DFT results

We ran LDA on Na2CdSiS3Te (Cm) (remark: doubtful: it includes the strain energy of another functional's geometry) and found that its formation energy per atom is -0.80 eV per atom.